DFT results

Experimentally, unstrained As2Te3 (monoclinic, C2/m) has a band gap of 1.0 eV (0 K). Calculations on β-arsenic tritelluride (R-3m, no. 166) (biaxially strained by +0.75% in the (0001) plane) with HSE06+D3 yield a calculated minimum direct band gap of 0.360 eV, a strain energy Es of 0.897 meV per atom and a ⟨σ∥⟩ (tension positive) of 0.703 GPa.

Calculations on orthorhombic SnPb2TeO4Br2 (Amm2, no. 38) (biaxially strained by +1.2% in the (100) plane) with PBEsol yield a calculated minimum direct band gap of 1.622 eV.

With PBEsol, we obtain for orthorhombic ordered In0.8Al0.2P0.2As0.8 (Imm2, no. 44) (remark: doubtful: the gap is so narrow that the bands may be crossed or inverted) a calculated minimum direct band gap of 0.098 eV.

Calculations on orthorhombic perovskite PZO (Pbam, no. 55) with PBEsol yield a calculated minimum direct band gap of 2.676 eV.